HfTi2Si6 (#21) / GGA-PBEsol / phonon-limited resistivity at 300 K 15.2 μΩ cm
Ti2SiSn (I-4m2), on the lattice of Ti2AlSn / GGA-PBEsol / phonon-limited resistivity at 300 K 46.7 μΩ cm
Y2PdCdAl4 (#38) / r²SCAN / phonon-limited resistivity at 300 K 38.1 μΩ cm
LaIr3Ni2 (P6/mmm) / GGA-PBEsol / phonon-limited resistivity at 300 K 24.0 μΩ cm
LiRh (P-6m2) / GGA-PBEsol / phonon-limited resistivity at 300 K 8.5 μΩ cm
Hf3TiCN3 (#156) / r²SCAN / phonon-limited resistivity at 300 K 29.7 μΩ cm
Mg2LiAg (#225), fixed Mg2PtAg cell / r²SCAN / phonon-limited resistivity at 300 K 3.9 μΩ cm
D022 TaPd3 (I4/mmm) / GGA-PBEsol / phonon-limited resistivity at 300 K 9.7 μΩ cm
TaPd6In (P4/mmm) / GGA-PBEsol / phonon-limited resistivity at 300 K 12.8 μΩ cm
Ru3Ni2Al5 (#10) / r²SCAN / phonon-limited resistivity at 300 K 6.0 μΩ cm
LuPd2Ge2 (#139) / GGA-PBEsol / phonon-limited resistivity at 300 K 25.7 μΩ cm
TaZnPtNi (#119) / r²SCAN / phonon-limited resistivity at 300 K 43.3 μΩ cm
BaNaMg2In2 (#164) / GGA-PBEsol / phonon-limited resistivity at 300 K 56.4 μΩ cm
LaCu2Ga3 (#191) / GGA-PBEsol / phonon-limited resistivity at 300 K 16.3 μΩ cm
TiTa2C2 (#71) / GGA-PBEsol / phonon-limited resistivity at 300 K 21.9 μΩ cm
TaMoAs2 (#44) / GGA-PBEsol / phonon-limited resistivity at 300 K 25.0 μΩ cm